DFT results

[PET-OMat-S (machine-learned potential)] NbWCu2Rh2 (Imm2): volume per atom = 14 A^3/atom
[HSE12] Mg2TiO4 (Imma, No. 74), at 4 GPa: theoretical direct band gap = 5.721 eV
[BEEF-vdW] Nb4Cu (Fmmm, No. 69): theoretical band-gap energy = 0.0 eV
[r²SCAN+D3(BJ)] BiHBrI (P3m1): CBM effective mass = 0.49 m_e
[TASK] C14H8Se2 (P21/c), +2% biaxial strain in the (100) plane, other dimensions held: theoretical direct band gap = 2.885 eV
[r²SCAN+D3(BJ)] C6H14As4O4Te2 (P-1, No. 2): CBM effective mass = 1.12 m_e
[DFT (r2SCAN)] Hf3GeO (Cmcm): volume per atom = 16 A^3/atom
[optPBE-vdW] Sr2MnN2O8 (C2/m, No. 12): theoretical band-gap energy = 0.3 eV
[DFT (r2SCAN)] NaZnBi (P4/nmm, No. 129): average DOS within approximately ±0.2 eV of the Fermi level = 0.108 states/eV per atom
[r²SCAN+D3(BJ)] InSb4Te7 (P-3m1), +1.6% biaxial strain in the (0001) plane: lattice parameter along the a axis = 4.356 Å, c lattice constant = 23.69 Å, crystal density = 6.378 g/cm3, average nearest-neighbor distance = 3.048 Å, shortest Te–neighbor distance in the first coordination shell = 3.016 Å, maximum distance from Te to its first-shell neighbors = 3.185 Å
[DFT (r2SCAN)] HfNb2P (Cmcm, No. 63): E_f = -0.8 eV per atom
[hybrid DFT (HSE06)] YbCuIn5 (P4/mmm, No. 123) (remark: doubtful): average DOS within approximately ±0.2 eV of the Fermi level = 0.337 states/eV per atom